Simulation summary

Compound & Theory & Remark & Gibbs adsorption energy within the harmonic approximation at 200 °C and 10 Pa [eV] & Gibbs adsorption energy within the harmonic approximation at 300 °C and 10 Pa [eV] & Gibbs adsorption energy within the harmonic approximation at 400 °C and 10 Pa [eV] \\
\hline
AlF$_{3}$/Mo(111) adsorption system & optB88-vdW//rev-vdW-DF2 & the same calculation in rev-vdW-DF2 missed its lab check on binding energies & -1.91 & -1.65 & -1.39 \\